| Compound | System | Theory | Remark | TS imag. freq. (lower limit) [cm⁻¹] |
|---|---|---|---|---|
| amorphous SiO$_{2}$ slab with 4.1 Si-bound CH$_{3}$ groups per nm² of surface | etch step (*O)3Si(CH3) + HF(g) + HF(g) → (*O)3SiF + CH4(g) + HF(g) (HF replacing CH3, with a second HF as the proton's relay), Si site, reactant r(Si-O) = 1.61, 1.64, 1.66 Å and r(Si-C) = 1.84 Å, rupture of the 1.84 Å bond, A$_{cell}$ = 1.45 nm² | r²SCAN+rVV10 | one patch of a glass that a learned potential made; one site of one small amorphous model | 493 |
| Si(100)-(2×1):F with one F per dimer atom | etch step Cl2(g) → Cl (on a further Si) + Cl (on a further Si), with the surface's Si-Si parted (the first reaction of Cl2 near the Si-Si back bond of (*Si)SiF3; once the site has reacted with 2 F2), 1.18 nm² surface cell | r²SCAN+rVV10 | so low a frequency is only rough | 84 |